Computed values

Y<sub>3</sub>NiIn<sub>3</sub>Sn<sub>2</sub> intermetallic (P-62m) was studied in SevenNet-0 (machine-learned potential), where its wavenumber of the lowest-lying optical phonon at the Brillouin zone centre (negative if imaginary) equals 44.56 1/cm.

Within PET-OMat-S (machine-learned potential), the scandium hafnium nitride ScHf<sub>4</sub>N<sub>4</sub> (I4/m) is found to have a wavenumber of the lowest-lying optical phonon at the Brillouin zone centre (negative if imaginary) of 141.7 1/cm.

Within r2SCAN+D3(BJ), GaAuBrI<sub>3</sub> (P1) is found to have a wavenumber of the lowest-lying optical phonon at the Brillouin zone centre (negative if imaginary) of 15.05 1/cm.

Rh<sub>2</sub>Pd intermetallic (I4/mmm) was studied in PET-MAD-S 1.6 (machine-learned potential), where its wavenumber of the lowest-lying optical phonon at the Brillouin zone centre (negative if imaginary) equals 128.3 1/cm.

Within DFT (PBEsol), Rb2KTcO4 (I-4) is found to have a wavenumber of the lowest-lying optical phonon at the Brillouin zone centre (negative if imaginary) of 50.69 1/cm.

Fe3Co4 (I4/mmm) was studied in EAM (force field), where its wavenumber of the lowest-lying optical phonon at the Brillouin zone centre (negative if imaginary) equals 126.4 1/cm.

Within PET-OMat-S (machine-learned potential), CdK<sub>2</sub>GeSe<sub>4</sub> (I-4) is found to have a wavenumber of the lowest-lying optical phonon at the Brillouin zone centre (negative if imaginary) of 35.00 1/cm.

PdIn<sub>4</sub> intermetallic (P4/nbm) was studied in MACE-MPA-0 (machine-learned potential), where its wavenumber of the lowest-lying optical phonon at the Brillouin zone centre (negative if imaginary) equals 44.17 1/cm.

the barium copper oxide Ba<sub>2</sub>Cu<sub>2</sub>O<sub>3</sub> (C2/m) was studied in MACE-MPA-0 (machine-learned potential), where its wavenumber of the lowest-lying optical phonon at the Brillouin zone centre (negative if imaginary) equals 48.99 1/cm.

Within DFT (PBEsol), the scandium telluride Sc<sub>3</sub>Te<sub>4</sub> (C2/m) is found to have a wavenumber of the lowest-lying optical phonon at the Brillouin zone centre (negative if imaginary) of 71.46 1/cm.

SrRhZnIn (R3m) was studied in DFT (PBEsol), where its wavenumber of the lowest-lying optical phonon at the Brillouin zone centre (negative if imaginary) equals 84.34 1/cm.

Within MACE-MPA-0 (machine-learned potential), the silver cadmium bismuth oxide Ag<sub>3</sub>Cd<sub>2</sub>BiO<sub>6</sub> (C2/m) is found to have a wavenumber of the lowest-lying optical phonon at the Brillouin zone centre (negative if imaginary) of 33.19 1/cm.

Within DFT (PBEsol), Nb<sub>5</sub>Pt<sub>4</sub>Cu intermetallic (P4/mmm) is found to have a wavenumber of the lowest-lying optical phonon at the Brillouin zone centre (negative if imaginary) of 48.52 1/cm.

PdAu<sub>2</sub>In<sub>6</sub> intermetallic (Immm) was studied in PET-MAD-S 1.6 (machine-learned potential), where its wavenumber of the lowest-lying optical phonon at the Brillouin zone centre (negative if imaginary) equals 36.62 1/cm.

the potassium magnesium cadmium arsenide KMg<sub>2</sub>Cd<sub>2</sub>As<sub>3</sub> (R-3m) was studied in DFT (PBEsol), where its wavenumber of the lowest-lying optical phonon at the Brillouin zone centre (negative if imaginary) equals 43.59 1/cm.

LaHCl2 (R3m) was studied in rVV10, where its wavenumber of the lowest-lying optical phonon at the Brillouin zone centre (negative if imaginary) equals 146.4 1/cm.

Within DFT-LDA, Cd2HgO3 (Imm2) is found to have a wavenumber of the lowest-lying optical phonon at the Brillouin zone centre (negative if imaginary) of 25.63 1/cm.

Zr<sub>5</sub>In intermetallic (Cmmm) was studied in MACE-MPA-0 (machine-learned potential), where its wavenumber of the lowest-lying optical phonon at the Brillouin zone centre (negative if imaginary) equals 75.07 1/cm.

the strontium lanthanum copper antimonide SrLaCu<sub>2</sub>Sb<sub>2</sub> (P-3m1) was studied in MACE-MPA-0 (machine-learned potential), where its wavenumber of the lowest-lying optical phonon at the Brillouin zone centre (negative if imaginary) equals 67.79 1/cm.

Mg4Au3Cu (R-3m) was studied in EAM (force field), where its wavenumber of the lowest-lying optical phonon at the Brillouin zone centre (negative if imaginary) equals 53.41 1/cm.

Within PET-OMat-S (machine-learned potential), the titanium manganese antimonide TiMn<sub>2</sub>Sb (Fm-3m) is found to have a wavenumber of the lowest-lying optical phonon at the Brillouin zone centre (negative if imaginary) of 215.8 1/cm.

Within DFT (PBEsol), the lanthanum platinum silicide La<sub>2</sub>PtSi<sub>2</sub> (C2/m) is found to have a wavenumber of the lowest-lying optical phonon at the Brillouin zone centre (negative if imaginary) of 49.03 1/cm.

Within PET-OMat-S (machine-learned potential), the barium calcium iron nitride BaCaFeN<sub>2</sub> (C2/m) (remark: not the ground state) is found to have a wavenumber of the lowest-lying optical phonon at the Brillouin zone centre (negative if imaginary) of 82.25 1/cm.

IrPTe (Pca2<sub>1</sub>) was studied in PET-OMAD-S (machine-learned potential), where its wavenumber of the lowest-lying optical phonon at the Brillouin zone centre (negative if imaginary) equals 104.4 1/cm.